First-principles data

SnBiAs2 (R3m) was studied in r2SCAN+rVV10, where its electrons per atom (filled shells, Sn 5s) equals 1.6, its band centre from the Fermi level (filled shells, Sn 5s) equals -6.65 eV, its electrons per atom (filled shells, Sn 5p) equals 2.2, its electrons per atom (filled shells, Bi 6s) equals 1.9, its band centre from the Fermi level (filled shells, Bi 6s) equals -10.74 eV and its electrons per atom (filled shells, Bi 6p) equals 2.7. Within DFT-r2SCAN, CoSi (C2/m) is found to have an electrons per atom (filled shells, Co 3d) of 8.1, a band centre from the Fermi level (filled shells, Co 3d) of -2.75 eV, an electrons per atom (filled shells, Si 3p) of 2.8 and a band centre from the Fermi level (filled shells, Si 3p) of -5.88 eV. Within DFT-r2SCAN, CeUSbN2 (I4mm) is found to have an electrons per atom (filled shells, U 5f) of 2.7, a band centre from the Fermi level (filled shells, U 5f) of -1.63 eV, an electrons per atom (filled shells, Sb 5s) of 1.6, a band centre from the Fermi level (filled shells, Sb 5s) of -8.94 eV, an electrons per atom (filled shells, Sb 5p) of 3.5 and a band centre from the Fermi level (filled shells, Sb 5p) of -1.92 eV. Ba2Zn3Ga4Ge (P-4m2) was studied in DFT-r2SCAN, where its electrons per atom (filled shells, Ga 4p) equals 2.8, its band centre from the Fermi level (filled shells, Ga 4p) equals -2.55 eV, its electrons per atom (filled shells, Ge 4s) equals 1.4, its band centre from the Fermi level (filled shells, Ge 4s) equals -8.39 eV, its electrons per atom (filled shells, Ge 4p) equals 3.0 and its band centre from the Fermi level (filled shells, Ge 4p) equals -3.28 eV. La2AgSb (P4/mmm) was studied in r2SCAN+rVV10, where its electrons per atom (filled shells, Sb 5s) equals 1.5, its band centre from the Fermi level (filled shells, Sb 5s) equals -9.39 eV, its electrons per atom (filled shells, Sb 5p) equals 3.6 and its band centre from the Fermi level (filled shells, Sb 5p) equals -2.59 eV. Within r2SCAN+rVV10, K4P3 (Cmcm) is found to have an electrons per atom (filled shells, K 3p) of 6.0, a band centre from the Fermi level (filled shells, K 3p) of -15.15 eV, an electrons per atom (filled shells, P 3p) of 4.1 and a band centre from the Fermi level (filled shells, P 3p) of -2.50 eV. Within r2SCAN+rVV10, PaOBrCl (R3m) is found to have an electrons per atom (filled shells, Pa 6d) of 1.6, a band centre from the Fermi level (filled shells, Pa 6d) of -5.82 eV, an electrons per atom (filled shells, Pa 5f) of 1.7, a band centre from the Fermi level (filled shells, Pa 5f) of -2.61 eV, an electrons per atom (filled shells, O 2p) of 4.5 and a band centre from the Fermi level (filled shells, O 2p) of -5.93 eV. Ca2Ir3O8 (R-3m) was studied in DFT-r2SCAN, where its electrons per atom (filled shells, Ir 5d) equals 6.8, its band centre from the Fermi level (filled shells, Ir 5d) equals -3.24 eV, its electrons per atom (filled shells, O 2p) equals 5.0 and its band centre from the Fermi level (filled shells, O 2p) equals -4.57 eV. La3PdGa3Ge2 (P-62m) was studied in DFT-r2SCAN, where its electrons per atom (filled shells, La 5d) equals 2.1, its band centre from the Fermi level (filled shells, La 5d) equals -2.47 eV, its electrons per atom (filled shells, La 4f) equals 0.2, its band centre from the Fermi level (filled shells, La 4f) equals -1.86 eV, its electrons per atom (filled shells, Pd 4d) equals 9.1 and its band centre from the Fermi level (filled shells, Pd 4d) equals -3.60 eV. Within DFT-r2SCAN, FeGe2 (Fm-3m) is found to have an electrons per atom (filled shells, Fe 3d) of 6.8, a band centre from the Fermi level (filled shells, Fe 3d) of -2.91 eV, an electrons per atom (filled shells, Ge 4s) of 1.5, a band centre from the Fermi level (filled shells, Ge 4s) of -9.02 eV, an electrons per atom (filled shells, Ge 4p) of 2.7 and a band centre from the Fermi level (filled shells, Ge 4p) of -4.12 eV. Ca2Ni4AlSi3 (P-4m2) was studied in DFT-r2SCAN, where its electrons per atom (filled shells, Ni 3d) equals 8.9, its band centre from the Fermi level (filled shells, Ni 3d) equals -2.23 eV, its electrons per atom (filled shells, Al 3p) equals 2.4, its band centre from the Fermi level (filled shells, Al 3p) equals -3.51 eV, its electrons per atom (filled shells, Si 3p) equals 3.3 and its band centre from the Fermi level (filled shells, Si 3p) equals -3.34 eV. Within DFT-r2SCAN, La4Ni2Au5 (P2/m) is found to have an electrons per atom (filled shells, Au 5d) of 9.6 and a band centre from the Fermi level (filled shells, Au 5d) of -4.94 eV. Within DFT-r2SCAN, Li2ScNpO6 (R3) is found to have an electrons per atom (filled shells, Sc 3d) of 1.1, a band centre from the valence band top (filled shells, Sc 3d) of -2.58 eV, an electrons per atom (filled shells, Np 6d) of 1.7, a band centre from the valence band top (filled shells, Np 6d) of -3.43 eV, an electrons per atom (filled shells, Np 5f) of 3.5 and a band centre from the valence band top (filled shells, Np 5f) of -2.09 eV. Within DFT-r2SCAN, Sr2Pt4BiSb3 (P-4m2) is found to have an electrons per atom (filled shells, Sb 5s) of 1.7, a band centre from the Fermi level (filled shells, Sb 5s) of -9.99 eV, an electrons per atom (filled shells, Sb 5p) of 3.6 and a band centre from the Fermi level (filled shells, Sb 5p) of -3.83 eV. Within r2SCAN+rVV10, C11H16Cl3N5Pd (P-1) is found to have an electrons per atom (filled shells, Pd 4d) of 8.7, a band centre from the valence band top (filled shells, Pd 4d) of -1.71 eV, an electrons per atom (filled shells, C 2p) of 2.7, a band centre from the valence band top (filled shells, C 2p) of -5.35 eV, an electrons per atom (filled shells, N 2p) of 3.8 and a band centre from the valence band top (filled shells, N 2p) of -5.62 eV. Within DFT-r2SCAN, CoNi5Zn6 (Cmmm) is found to have an electrons per atom (filled shells, Co 3d) of 8.1, a band centre from the Fermi level (filled shells, Co 3d) of -1.89 eV, an electrons per atom (filled shells, Ni 3d) of 9.1, a band centre from the Fermi level (filled shells, Ni 3d) of -1.77 eV, an electrons per atom (filled shells, Zn 3d) of 10 and a band centre from the Fermi level (filled shells, Zn 3d) of -7.39 eV. NaBaAgGeS4 (I-4) was studied in DFT-r2SCAN, where its electrons per atom (filled shells, Ge 4p) equals 2.2, its electrons per atom (filled shells, S 3p) equals 5.0 and its band centre from the valence band top (filled shells, S 3p) equals -2.71 eV. Within DFT-r2SCAN, HfTi2O6 (C2/m) is found to have an electrons per atom (filled shells, Hf 5d) of 1.5, a band centre from the valence band top (filled shells, Hf 5d) of -3.09 eV, an electrons per atom (filled shells, Ti 3d) of 1.9, a band centre from the valence band top (filled shells, Ti 3d) of -3.09 eV, an electrons per atom (filled shells, O 2p) of 4.9 and a band centre from the valence band top (filled shells, O 2p) of -2.17 eV. Within DFT-r2SCAN, InNb4S8 (P63/mmc) is found to have an electrons per atom (filled shells, In 5s) of 1.0, a band centre from the Fermi level (filled shells, In 5s) of -7.05 eV, an electrons per atom (filled shells, In 5p) of 1.5, an electrons per atom (filled shells, Nb 4d) of 4.1, an electrons per atom (filled shells, S 3p) of 4.4 and a band centre from the Fermi level (filled shells, S 3p) of -3.69 eV. YCu2B2C (I4/mmm) was studied in DFT-r2SCAN, where its electrons per atom (filled shells, Y 4d) equals 1.9, its band centre from the Fermi level (filled shells, Y 4d) equals -3.71 eV, its electrons per atom (filled shells, Cu 3d) equals 9.6, its band centre from the Fermi level (filled shells, Cu 3d) equals -3.57 eV, its electrons per atom (filled shells, B 2p) equals 2.7 and its band centre from the Fermi level (filled shells, B 2p) equals -4.45 eV. Fe5Pt4 (I4/mmm) was studied in DFT-r2SCAN, where its electrons per atom (filled shells, Fe 3d) equals 6.6, its band centre from the Fermi level (filled shells, Fe 3d) equals -3.24 eV, its electrons per atom (filled shells, Pt 5d) equals 9.0 and its band centre from the Fermi level (filled shells, Pt 5d) equals -3.76 eV. La3YRu8P8 (P4/mmm) was studied in DFT-r2SCAN, where its electrons per atom (filled shells, La 5d) equals 2.1, its band centre from the Fermi level (filled shells, La 5d) equals -2.99 eV, its electrons per atom (filled shells, La 4f) equals 0.2, its band centre from the Fermi level (filled shells, La 4f) equals -1.88 eV, its electrons per atom (filled shells, Y 4d) equals 2.1 and its band centre from the Fermi level (filled shells, Y 4d) equals -3.34 eV. La3NTe3 (P21/c) was studied in r2SCAN+rVV10, where its electrons per atom (filled shells, Te 5s) equals 1.7, its band centre from the valence band top (filled shells, Te 5s) equals -10.10 eV, its electrons per atom (filled shells, Te 5p) equals 4.6 and its band centre from the valence band top (filled shells, Te 5p) equals -1.70 eV. Sr8As2P3 (Cmmm) was studied in r2SCAN+rVV10, where its electrons per atom (filled shells, As 4s) equals 1.8, its band centre from the Fermi level (filled shells, As 4s) equals -10.54 eV, its electrons per atom (filled shells, As 4p) equals 4.9, its band centre from the Fermi level (filled shells, As 4p) equals -2.50 eV, its electrons per atom (filled shells, P 3p) equals 4.9 and its band centre from the Fermi level (filled shells, P 3p) equals -2.40 eV. Within r2SCAN+rVV10, CsPbSeF (R-3m) is found to have an electrons per atom (filled shells, Cs 5p) of 5.9, a band centre from the valence band top (filled shells, Cs 5p) of -8.44 eV, an electrons per atom (filled shells, Pb 6s) of 1.9, a band centre from the valence band top (filled shells, Pb 6s) of -7.30 eV, an electrons per atom (filled shells, Pb 6p) of 1.3 and a band centre from the valence band top (filled shells, Pb 6p) of -2.78 eV. Within DFT-r2SCAN, TiMn2GaC2 (P63/mmc) is found to have an electrons per atom (filled shells, Ga 4p) of 2.3, a band centre from the Fermi level (filled shells, Ga 4p) of -3.69 eV, an electrons per atom (filled shells, C 2p) of 3.4 and a band centre from the Fermi level (filled shells, C 2p) of -4.58 eV. Cs2RbTlF4 (P2/m) was studied in DFT-r2SCAN, where its electrons per atom (filled shells, Cs 5p) equals 5.9, its band centre from the valence band top (filled shells, Cs 5p) equals -6.45 eV, its electrons per atom (filled shells, Rb 4p) equals 6.0, its band centre from the valence band top (filled shells, Rb 4p) equals -8.60 eV, its electrons per atom (filled shells, Tl 6s) equals 1.8 and its band centre from the valence band top (filled shells, Tl 6s) equals -2.57 eV. Within DFT-r2SCAN, Pd4Au3Zn2 (C2/m) is found to have an electrons per atom (filled shells, Pd 4d) of 9.5, a band centre from the Fermi level (filled shells, Pd 4d) of -2.55 eV, an electrons per atom (filled shells, Au 5d) of 9.7, a band centre from the Fermi level (filled shells, Au 5d) of -4.49 eV, an electrons per atom (filled shells, Zn 3d) of 10 and a band centre from the Fermi level (filled shells, Zn 3d) of -7.32 eV. KSnAs (P63mc) was studied in r2SCAN+rVV10, where its electrons per atom (filled shells, K 3p) equals 6.0, its band centre from the valence band top (filled shells, K 3p) equals -14.88 eV, its electrons per atom (filled shells, Sn 5s) equals 1.6, its band centre from the valence band top (filled shells, Sn 5s) equals -6.68 eV, its electrons per atom (filled shells, Sn 5p) equals 2.5 and its band centre from the valence band top (filled shells, Sn 5p) equals -2.76 eV. vacancy-ordered double perovskite Rb2PdBr6 was studied in r2SCAN+rVV10, where its electrons per atom (filled shells, Rb 4p) equals 6.0, its band centre from the valence band top (filled shells, Rb 4p) equals -9.21 eV, its electrons per atom (filled shells, Pd 4d) equals 8.5, its band centre from the valence band top (filled shells, Pd 4d) equals -3.56 eV, its electrons per atom (filled shells, Br 4p) equals 5.4 and its band centre from the valence band top (filled shells, Br 4p) equals -1.58 eV. SrLa2BeO5 (Pna21) was studied in DFT-r2SCAN, where its electrons per atom (filled shells, La 5d) equals 1.2, its band centre from the valence band top (filled shells, La 5d) equals -2.13 eV, its electrons per atom (filled shells, La 4f) equals 0.2, its band centre from the valence band top (filled shells, La 4f) equals -1.28 eV, its electrons per atom (filled shells, O 2p) equals 4.9 and its band centre from the valence band top (filled shells, O 2p) equals -1.59 eV. Sm3Co2Ge3 (Cmcm) was studied in DFT-r2SCAN, where its electrons per atom (filled shells, Sm 5d) equals 2.2, its band centre from the Fermi level (filled shells, Sm 5d) equals -2.19 eV, its electrons per atom (filled shells, Co 3d) equals 7.8, its band centre from the Fermi level (filled shells, Co 3d) equals -1.92 eV, its electrons per atom (filled shells, Ge 4s) equals 1.4 and its band centre from the Fermi level (filled shells, Ge 4s) equals -8.64 eV.